Calculated properties

Compound  Space group  Case  Theory  Spin polarization ratio near the Fermi energy [%]  Largest local spin magnetic moment μ_spin [μ_B]
Au₂CrO₂  No. 164  (0001)-plane biaxial strain: -1%  AM05  85.63  2.157